Simulation summary

AgMg2GaSe4 in Pmn21, +3.6% biaxial strain in the (010) plane by optB86b-vdW -> hole mass (harmonic mean over directions) 0.427 m_e
GeBiSbS₄, nanosheet, under an in-plane biaxial strain of +0.5% by r2SCAN+rVV10 -> theoretical smallest direct gap 1.107 eV
HfVMoSi6 in P2 by PET-MAD-S 1.6 (machine-learned potential) -> volume 13.8 Å³ per atom
MnFePtNi₅ in Imma, orthorhombic by PBEsol -> density 10.90 g/cm³, mean distance to the nearest neighbour 2.469 Å, lattice constant a 7.115 Å, lattice constant b 7.162 Å, lattice constant c 7.165 Å